Within HSE, AsSb3Sn2Zn2 (C2) is found to have an orientationally averaged effective hole mass (harmonic average) of 0.061 mₑ.
ScInGaN3 (P3m1) was studied in MVS, where its orientationally averaged effective hole mass (harmonic average) equals 0.666 mₑ.
Within mTASK, InLiPdZr (F-43m) is found to have an orientationally averaged effective hole mass (harmonic average) of 0.542 mₑ.
PbS2Se2Zn3 (Cmm2) was studied in PBEsol+D3, where its orientationally averaged effective hole mass (harmonic average) equals 0.695 mₑ.